compound & symmetry & system & theory & density of states within about 0.4 eV of the Fermi level [states/eV per atom] \\
\hline
cubic Lu$_{4}$Se$_{3}$S & Pm-3m & neutral antisite S on the Se sublattice, 32-atom cell & r²SCAN+D4 & 0.442 \\